Crystal & Symmetry & Theory & Bulk modulus [GPa] & experimental value \\
\hline
GeHfSiN4 & Pm, no. 6 & PET-OMAD-S (machine-learned potential) & 184 & - \\
ScTaS6 & Pm & LDA & 56 & - \\
rock-salt cadmium selenide & - & optB88-vdW & 62 & bulk modulus 74 GPa (6-coordinate, high-pressure phase) \\
yttrium orthoaluminate & R32, no. 155 & MACE-MPA-0 (machine-learned potential) & 174 & YAlO3 (Pnma): bulk modulus 200.4 GPa \\
Bi2AlGaO6 & R3, no. 146 & SevenNet-l3i5+D3(BJ) (machine-learned potential) & 132 & - \\
PdPtSe4O10 & P-1, no. 2 & rVV10 & 28 & - \\
ordered InAs0.2Sb0.8 & I-4m2, no. 119 & PET-MAD-S 1.6 (machine-learned potential) & 46 & - \\
GaAl5As5P & Pmm2 & PBE & 69 & - \\
Ti2N2O & Cmc21, no. 36 & PBE & 101 & - \\
TiMoN & I41md, no. 109 & PET-OMat-S (machine-learned potential) & 203 & - \\
ordered Mg0.5Zn0.5Se & P3m1, no. 156 & PBEsol & 55 & - \\
In2Al2As3Sb & Pmm2, no. 25 & PET-MAD-S 1.6 (machine-learned potential) & 58 & - \\
Ge7Si5 & R3, no. 146 & MACE-MPA-0 (machine-learned potential) & 80 & - \\
MgAlInS4 & Imma, no. 74 & PET-OMAD-S (machine-learned potential) & 73 & - \\
cadmium pyrovanadate & C2/m, no. 12 & CHGNet 0.3.0 (machine-learned potential) & 71 & - \\
MoSi3C4 & P3m1, no. 156 & PET-OMat-S (machine-learned potential) & 205 & - \\
LaGdO2S & P3m1, no. 156 & SevenNet-0 (machine-learned potential) & 103 & - \\
indium(III) phosphide & - & PBE & 60 & bulk modulus 72.5 GPa \\
Ga3Al2PAs4 & R3m & SevenNet-l3i5 (machine-learned potential) & 63 & - \\
Ca6N2BiSb & Fm-3m & PBE & 56 & - \\
zinc-blende SiGe & F-43m & PBEsol & 81 & - \\
CoCdAs & P4/nmm, no. 129 & PBEsol & 108 & - \\
PtPd2Bi3 & R-3c, no. 167 & PET-OMAD-S (machine-learned potential) & 102 & - \\
ordered Ga0.8Al0.2Sb & R3m, no. 160 & PET-MAD-S 1.6 (machine-learned potential) & 49 & - \\